| crystal | space group | method | solar-weighted absorptance of a planar surface [%] | Q$_{LSP}$ (−ε′/ε″) at 633 nm | reflectance R at λ = 633 nm [%] | visible light transmittance of a film 10 nm thick [%] | reflectivity difference ΔR between polarisations at λ = 633 nm [points] | plasma frequency anisotropy ω$_{p}$,mid/ω$_{p}$,max along the principal axes |
|---|---|---|---|---|---|---|---|---|
| SnInIr | F$\bar{4}$3m | r²SCAN | 35 | 0.14 | 41 | 40 | 0 | 1 |